We ran r2SCAN on ReMnGe2 (R3) and found that its cell volume per atom is 14.6 Å³ per atom.

When LaTiSbS6 (P-1) is calculated with r²SCAN+rVV10, the cell volume per atom is 23.7 Å³ per atom.